Simulation summary

Task: estimate the N12 result for a tetragonal Al2 Sc3 Zn1(110) slab [P4/mmm] (9.3 Å slab) (remark: doubtful: it includes the strain energy of another functional's geometry).
Answer: surface formation energy 1.6 J/m2

Task: estimate the PET-MAD-S 1.6 (machine-learned potential) result for monoclinic Al3 As6 Ga4 In1 Sb2 [Cm].
Answer: ΔEf -0.4 eV atom⁻¹

Task: estimate the PBEsol+DMFT result for the (110) surface of NbMnRuIr [F-43m] (8.7 Å film).
Answer: largest long-lived d-shell local moment in the paramagnetic state 3.951 μB and maximum instantaneous local moment of a d shell 4.054 μB

Task: estimate the r²SCAN result for an orthorhombic Br4 Cs1 Ga1(100) slab [Pnma] (12.2 Å slab).
Answer: average distance from each atom to its closest neighbor 2.558 angstrom, slab thickness between the outermost nuclei 11.24 angstrom and shortest interatomic distance 2.313 angstrom

Task: estimate the HSE06 result for a trigonal As2 Na1 Pb2 Rb1(11-20) slab [P3m1] (10.7 Å slab).
Answer: computed lowest direct bandgap 0.750 eV

Q: What does MACE-MPA-0 (machine-learned potential) give for YSi2TaO8 [I-4m2]?
A: The elastic constant C44 is 76.46 GPa, the Voigt-Reuss-Hill Poisson ratio ν_VRH is 0.307, the speed of sound (longitudinal, polycrystalline) is 7.494 km s⁻¹, the shear sound speed (polycrystalline) is 3.953 km s⁻¹ and the Debye temperature from elastic constants is 584.3 K.

Q: What does r²SCAN give for the neutral F(i) defect in trigonal F6 Os1 Rb2 [P-3m1] (supercell of 27 atoms) (remark: doubtful: the cells may differ in a second way, such as a distortion that only some of them made, so their differences needn't come from the stated change)?
A: The electronic density of states near the Fermi level (within about 0.4 eV) is 0.161 states/eV per atom.

Q: What does PBEsol give for tetragonal Ru1 W8 [I4/mmm]?
A: The computed band gap is 0.0 eV.

Task: estimate the PBEsol result for La5Ga2 [C2/c].
Answer: cell parameter a 16.02 angstrom, unit-cell parameter b 5.806 angstrom, c-axis length 8.729 angstrom, mass density 6.856 g/cm^3, average distance from each atom to its closest neighbor 3.119 angstrom and conventional unit-cell parameter β 95.62 degrees

Q: What does SCAN give for orthorhombic Bi2 Mo1 O6 [Aea2] (remark: doubtful: it includes the strain energy of another functional's geometry)?
A: The ΔEf is -1.7 eV atom⁻¹.

Task: estimate the r²SCAN+rVV10 result for trigonal As2 Hf6 Pd1 [P31m].
Answer: electronic density of states near the Fermi level (within about 0.4 eV) 0.547 states/eV per atom

Q: What does PBEsol give for an orthorhombic Mn1 Ru6 V5(010) slab [Cmmm] (12.6 Å slab) (remark: not the ground state)?
A: The surface formation energy is 2.8 J/m2.

Q: What does r²SCAN give for the neutral V(Al) defect (6-fold site) in monoclinic Ag1 Al5 Co2 Cu2 [Cm] (30-atom simulation cell, with respect to the elemental phases)?
A: The formation energy E_f is 2.6 eV.

Q: What does HSE06 give for a 2D sheet of monoclinic Cd1 I2 O2 Pb2 [C2/m] (2-layer)?
A: The computed lowest direct bandgap is 3.161 eV and the orientationally averaged effective hole mass (harmonic average) is 1.005 m₀.

Q: What does r²SCAN give for tetragonal Al3 Ga2 Hf1 [P-4m2]?
A: The cell volume per atom is 18 Å³ per atom.

Q: What does r²SCAN give for the B(Ge) defect in clinopyroxene MgGeO3 [C2/c] (substituted fraction x = 1/8)?
A: The total spin moment per cell is 1 μB and the largest on-site spin moment is 0.622 μB.

Q: What does HSEsol give for the (001) surface of Zr2Ti2C3 [C2/m] (15.8 Å film) (remark: doubtful: it includes the strain energy of another functional's geometry)?
A: The surface formation energy is 2.3 J/m2.

Q: What does r²SCAN+rVV10 give for ZrSnPt2S8 [P3m1]?
A: The cell parameter a is 3.606 angstrom and the c-axis length is 22.02 angstrom.

Q: What does HSE06 give for the Sn(In) defect (next to 6 Ag and 2 In) in monoclinic Ag8 In3 Sr3 [C2/m] (substituted fraction x = 1/6)?
A: The electronic density of states near the Fermi level (within about 0.4 eV) is 0.395 states/eV per atom.

Q: What does r²SCAN give for Ge substituting for Ga (site 3 of 3) in a sheet of InGa3Se4 (1 in 12) (remark: doubtful)?
A: The E_vac − EF is 4.4 eV.

Task: estimate the r²SCAN+rVV10 result for a rhombohedral Al1 Pd2 Sc4(0001) slab [R-3m] (14.7 Å slab) (remark: doubtful: it includes the strain energy of another functional's geometry).
Answer: surface formation energy 1.1 J/m2

Task: estimate the AM05 result for trigonal C2 Ga2 Mo1 Ta3 [P3m1].
Answer: electronic density of states near the Fermi level (within about 0.2 eV) 0.436 states/eV per atom

Task: estimate the HSE06 result for vanadium on the germanium site in tetragonal Ge1 Hf2 [I4/mcm] (substituted fraction x = 1/8).
Answer: substitution energy 3.7 eV

Q: What does rVV10 give for a neutral S vacancy (site 1 of 4) in Hf3Zr2S8Te2 [P-3m1] (45-atom cell)?
A: The electronic density of states near the Fermi level (within about 0.4 eV) is 0.334 states/eV per atom.

Q: What does HSE06 give for orthorhombic Co3 Ir3 Nb2 [Fmmm]?
A: The ΔEf is -0.2 eV atom⁻¹.

Q: What does PET-OMat-S (machine-learned potential) give for rhombohedral Cl2 Cs1 Tl1 [R3m]?
A: The ΔEf is -1.6 eV atom⁻¹.

Q: What does optB88-vdW give for the neutral V(Ga) defect (next to 5 Ga) in tetragonal Cu1 Ga6 Sr1 [P4/mmm] (32-atom simulation cell, with respect to the elemental phases) (remark: doubtful: it includes the strain energy of another functional's geometry)?
A: The formation energy E_f is 0.5 eV.

Task: estimate the PBEsol result for the neutral H(i) defect in tetragonal C5 Hf3 Zr2 [I4/mmm] (50-atom simulation cell, with respect to the elemental phases).
Answer: formation energy E_f 0.6 eV

Q: What does PBEsol give for orthorhombic La1 Pd1 Si1 Zn2 [Imm2]?
A: The electronic density of states near the Fermi level (within about 0.2 eV) is 0.529 states/eV per atom, the arithmetic mean of the Voigt and Reuss shear moduli is 36.57 GPa, the modulus of elasticity (Hill average) is 98.10 GPa, the Voigt-Reuss-Hill Poisson ratio ν_VRH is 0.341, the speed of sound (longitudinal, polycrystalline) is 4.550 km s⁻¹ and the shear sound speed (polycrystalline) is 2.233 km s⁻¹.

Task: estimate the HSEsol result for orthorhombic C3 Cr1 Ta1 Zr1 [Imm2].
Answer: net spin moment 0.5 μB per atom

Task: estimate the r²SCAN+rVV10 result for the neutral V(Ti) defect in orthorhombic B4 Nb1 Ti2 [Immm] (supercell of 35 atoms).
Answer: electronic density of states near the Fermi level (within about 0.4 eV) 0.338 states/eV per atom

Task: estimate the r²SCAN result for the Sr(In) defect in rhombohedral Ga1 In1 O4 Zn1 [R3m] (substituted fraction x = 1/4).
Answer: cell parameter a 3.399 angstrom, c-axis length 25.32 angstrom, mean dopant-site bond length (CN = 6) 2.429 angstrom and change in cell volume per atom 2.900 %